Simulation summary

According to ωB97M-V/SMD//B3LYP-D4 with no outer waters, aqueous [Sb(C2H4NO2)(OH)2(H2O)] (roughly square pyramidal, singlet, ligand bound by 1 amine N and 1 carboxyl O; ligand, in any protonation state: glycinate) has a Wiberg bond order between antimony and the coordinated carboxyl oxygen of 0.46, a Wiberg bond index (WBI) for Sb–N(amine) of 0.28, a minimum Sb–OH Wiberg bond order of 0.64, a maximum antimony–hydroxide bond order (Wiberg) of 0.69 and a Wiberg bond order between Sb and coordinated water of 0.09.